| Compound | Space group | Case | Theory | Remark | Result |
|---|---|---|---|---|---|
| TiC | Fm-3m | Ca migration by the vacancy mechanism, on Ti's site, paired with a vacancy of Ti, rich limits set by the pure elements or spontaneous vacancies, ignoring other compounds | RPBE on r2SCAN geometries | the same calculation in r2SCAN missed its lab check; an upper bound; a lower path may be missing; diffusion in real samples may be far faster | activation energy of diffusion with equilibrium vacancies (Ti-rich) 6.69 eV; activation energy of diffusion with equilibrium vacancies (C-rich) 6.19 eV |
| hexagonal TaB2 | P6/mmm | Mn_i diffusion | r2SCAN | - | Bader charge of Mn (at the transition state) -0.07 e; magnetic moment of Mn (at the transition state) 0 μB; relaxation volume (at the transition state) 18.4 Å³; shortest Mn-B distance (at the transition state) 1.97 Å; shortest Mn-Ta distance (at the transition state) 1.98 Å |
| indium gallium oxide (amorphous, 1 In per 2 Ga) | - | Ga atom (with a share of the trapped electrons; neighbours O at 1.84, 1.92 and 1.99 Å; nearest metal In at 2.58 Å; 4.33 Å from the defect) at interstitial H (charge -1; as a hydroxyl; nearest metals Ga at 2.4 Å, In at 2.7 Å, Ga at 2.8 Å, Ga at 3.1 Å and Ga at 3.2 Å) | r2SCAN | such values missed their lab check; a learned potential made the glass; metals trap two of the electrons, and in HSE06 such forms are almost never as stable as charge +1; includes a lasting rearrangement of the glass; the sign means little, as η is near 1 | quadrupole coupling C_Q of ⁷¹Ga 27.2 MHz; field-gradient asymmetry η 0.85 |
| Mg in place of one Ni atom 1.4 Å below the Al-terminated NiAl(100) surface | - | - | rev-vdW-DF2 | this method missed its lab check on pure metals; the clean slab may be magnetic | substitution energy (Mg taken from solid Mg, Ni returned to ferromagnetic solid Ni) 1.89 eV |
| Si(100)-(2×1), with one OH and one H on each dimer, and every OH on the same side of the row | - | Al atom (bonded to C and 2 Cl, and to O of the surface) of intact adsorbed AlMeCl2, coverage 0.85 per nm² | r2SCAN on r2SCAN+rVV10 geometries | the surface is metastable, as it has a lower form | Bader charge of Al (ground state) 2.37 e; Bader charge of Al (with the core hole, counting its charge) 2.55 e; adsorbate's gain of Bader electrons with the core hole (which overstates the charge transfer) 0.16 |
| fluorine-terminated m-HfO2(001) with a bridging F density of 7.6 nm⁻² | - | surface O atom (bonded to 2 Hf, and to Cl of the adsorbate; 0.2 Å below the adsorbate-free surface's top heavy atom) beside reacted ClF3 (split into ClF2 (on O) and F (on Hf)), adsorbed at an areal density of 0.95/nm² | r2SCAN on r2SCAN+rVV10 geometries | one of several forms of this termination; the surface is metastable, as it has a lower form; other products may be lower | Bader charge of O (ground state) -1.03 e; Bader charge of O (with the core hole, counting its charge) -0.67 e |
| Co(CH2CHCH2)(CO)2(a) → Co(CH2CHCH2)(CO)(a) + CO(a), CoSi2(110), Co/Si termination | - | - | harmonic transition-state theory on rev-vdW-DF2 | this method missed its lab check on barriers; the saddle is mainly another motion than the bond's breaking | log10 of the forward rate constant in s⁻¹ (200 °C) 7.2; log10 of the forward rate constant in s⁻¹ (300 °C) 8.2; log10 of the forward rate constant in s⁻¹ (400 °C) 8.9; log10 of the backward rate constant in s⁻¹ (300 °C, per site at unit coverages) 5.0 |
| clean Ru(0001) | - | band of the up-and-down vibration of H bonded to three Ru (one mode per cell) at the reacting site after the step RuCp2 → C10H9Ru* + H* (RuCp2 dissociates at a C-H bond of a ring), A_cell = 1.0 nm² | rev-vdW-DF2 | not checked against measurements; the product may have lower forms | infrared intensity (per cell, field normal to the surface) 0.0 km/mol |
| the gas-phase ion-pair formation e⁻ + Fe(CO)3(PF3) → Fe(CO)3⁺ + PF3⁻ + e⁻ | - | - | ωB97M-V//ωB97X-D3(BJ) | not checked against measurements; far from the other functionals; a ground state's spin is unsure | thermochemical threshold energy at 0 K 8.28 eV |
| zinc-blende GaAs | F-43m | Ga on As's site next to O on As's site, in its lowest form at each charge | HSE06 | the spin is unsure; it may have changed its form | change in formation energy at +2% biaxial strain in the (001) plane in the most favourable orientation (charge +1, Fermi level at the valence band top) 55 meV; change in formation energy at -1% strain under uniaxial stress along [110] in the most favourable orientation (charge +1, Fermi level at the valence band top) -89 meV |
| gas-phase dissociation WF6(thf)⁺ (in loosely held pieces) → WF5(thf)⁺ + F | - | thf: tetrahydrofuran | ωB97M-V//ωB97X-D3(BJ) | not checked against measurements | dissociation energy at 0 K 2.19 eV |
| the reaction Ti(cyclo[CCHCHCHCH])Cl3* → TiCl3* + cyclo[CCHCHCHCH]* on Si-terminated C49-TiSi2(021) (axes a < c < b) | - | - | harmonic transition-state theory on optB88-vdW//rev-vdW-DF2 | the same calculation in rev-vdW-DF2 missed its lab check on barriers; the saddle has no imaginary mode on a rigid slab; a much lower path may exist; DFT didn't follow the whole path | log10 of the forward rate constant in s⁻¹ (200 °C) 0.9; log10 of the forward rate constant in s⁻¹ (300 °C) 3.0; log10 of the forward rate constant in s⁻¹ (400 °C) 4.5 |
| interstitial H near the interface of SiO2 with GaN of either polarity | - | 1.6 Å into the amorphous SiO2 from interface 1, the Ga face, (0001), of GaN against SiO2, bonded to 1 O at charge +1, bonded to 1 Ga at charge -1 | TASK | one site in one model; shallow levels aren't counted | stable charge with the Fermi level at the VBM of GaN 1 e; stable charge with the Fermi level at the CBM of GaN -1 e |
| amorphous multicomponent oxide with In, Ga and Zn cations in a mole ratio of 2:1:2 | - | H atom (neighbours Ga at 1.61 Å (which has 3 O), Zn at 1.86 Å (3 O); nearest O at 2.65 and 2.72 Å) at an O vacancy holding one H (charge 0; as H on metal; the missing O was bonded to 2 Ga and 1 Zn; nearest metals Ga at 1.7 Å, Zn at 1.9 Å, Ga at 2.3 Å, Zn at 3.0 Å and In at 3.4 Å) | HSE06 on r2SCAN geometries | a learned potential made the glass; it may ionize in a larger cell; this form is never the stable one in HSE06 | net s spin on the atom (in its PAW sphere) 0.018 electrons |
| hydroxylated α-Al2O3(0001), with 15.3 bridging OH per nm² | - | W atom (in Cl3W; bonded to 3 Cl, and to 3 O of the surface) of the adsorbed product of the step O-H* + O-WCl4* → (O)2WCl3* + HCl (earlier: WCl5 binds at O-H and loses Cl as HCl), coverage 0.73 per nm² | r2SCAN ΔSCF on r2SCAN+rVV10 geometries | not checked against measurements; the product may have lower forms; about the mean of a spin-split line; less sure for a transition metal in a compound | initial-state part of the W 4f7/2 shift (relative to W bonded to 6 F in gaseous WF6) -5.14 eV |
| the gas-phase ligand exchange TaF5 + BBr3 → TaBrF4 + BBr2F | - | - | PW6B95-D3(BJ)//ωB97X-D3(BJ) | not checked against measurements; part of the path wasn't followed, so the barrier may be higher | transition-state enthalpy at 298 K (relative to the separated reactants, singlet path) -8.2 kJ/mol |
| clean Cu(111) | - | surface Cu atom (bonded to 9 Cu, and to I of the adsorbate; level with the adsorbate-free surface's top heavy atom; one of 6 alike) beside reacted BI3 (split into BI (on Cu) and 2 × I (on Cu)), adsorbed at an areal density of 1.14/nm² | r2SCAN on r2SCAN+rVV10 geometries | other products may be lower | Bader charge of Cu (ground state) 0.06 e; Bader charge of Cu (with the core hole, counting its charge) 0.57 e; range of the initial-state Cu 2p3/2 shifts over the like atoms (highest less lowest) 0.13 eV |
| 4H-SiC | P63mc | vanadium (V, which isn't a vacancy) on Si's site next to interstitial C, 4H polytype, charge +1, spin 1, on the quasi-cubic site of Si, about C3v symmetry, nucleus: V with 5 C at 1.75 to 2.24 Å and 3 Si at 2.58 Å, part of the defect and with the most spin | PBEsol on HSE06 geometries | not checked against measurements; the ground state is unsure | quadrupole coupling eQVzz/h of ⁵¹V 7.73 MHz |
| H-terminated Ge(111) (one H per surface Ge atom) | - | etch step (*Ge)SiCl3 + H2O(g) → *GeH + SiCl3(OH)(g) (H2O breaking the last Si-Ge back bond), 1.25 nm² slab model | transition-state theory on HSE06-D3(BJ)//r2SCAN+rVV10 with a ωB97M-V cluster correction | r2SCAN+rVV10 missed its lab check on barriers | log10 of the rate of crossing the barrier in s⁻¹ (from the gas at 1 Torr, per free site, 25 °C) -24.5; log10 of the rate of crossing the barrier in s⁻¹ (from the gas at 1 Torr, per free site, 250 °C) -13.1; log10 of the rate of crossing the barrier in s⁻¹ (from the gas at 1 Torr, per free site, 600 °C) -6.9; log10 of the rate constant of crossing the barrier in s⁻¹ (from the adsorbed state, 25 °C) -18.7; log10 of the rate constant of crossing the barrier in s⁻¹ (from the adsorbed state, 250 °C) -6.4 |
| acac adsorbed on Rh(100) | - | acac: acetylacetonate | r2SCAN+rVV10//rev-vdW-DF2 | the same calculation in rev-vdW-DF2 missed its lab check | formation energy (against CH4(g), H2O(g) and H2(g)) 4.02 eV |
| wurtzite AlN | - | Hf on the Al site, spin-polarized, total moment 0 μB at charge state +1 and 1 μB at charge state 0 | DD-r2SCAN | - | mass-weighted displacement ΔQ between the charge states (+1/0) 2.20 amu^½ Å; largest displacement of an atom between the charge states (+1/0) 0.13 Å |
| indium gallium oxide (amorphous, 1 In per 5 Ga) | - | Ga atom (bonded to 4 O; to 5 O without the defect; 3.96 Å from the defect) at an O vacancy holding one H (charge -1; as H on metal; the missing O was bonded to 1 In and 2 Ga; nearest metals Ga at 1.3 Å, Ga at 2.0 Å, In at 2.2 Å, Ga at 3.5 Å and Ga at 3.6 Å) | LAK on r2SCAN geometries | such values missed their lab check; a learned potential made the glass; metals trap two of the electrons, and in HSE06 such forms are almost never as stable as charge +1; the sign means little, as η is near 1 | quadrupole coupling C_Q of ⁷¹Ga -17.7 MHz |
| shorted capacitor of polar (Pca21) Hf0.5Zr0.5O2 (001) on Ti-ended TiN(111) and under Ir(111) | - | 8 cation planes thick, ordered alloy, rock-salt TiN and fcc Ir strained to fit the film, abrupt single-domain model, polarization counted from cubic fluorite, polarized away from the top interface | TASK on r2SCAN+rVV10 geometries | the same calculation in HSE06 missed its lab check; the top electrode is strained by up to 6.9%; the film became distorted at an interface | electron barrier (interface that the polarization points away from) 2.46 eV; electron barrier (interface that the polarization points toward) 0.64 eV; hole barrier (interface that the polarization points away from) 2.83 eV; hole barrier (interface that the polarization points toward) 4.64 eV |
| hexagonal La2O3 | P-3m1 | F on O's site next to Zr on La's site, charge +1, spin 1/2, on the O site with 6 La at a mean 2.73 Å, about C1 symmetry, nucleus: La with 7 O at 2.34 to 2.78 Å, 6.39 Å from the atom with the most spin | HSE06 | hardly checked against measurements for such a metal; the isotropic part lacks core polarization | isotropic ¹³⁹La hyperfine coupling a 13.1 MHz; axial ¹³⁹La hyperfine coupling b (A∥ = a + 2b) -0.23 MHz |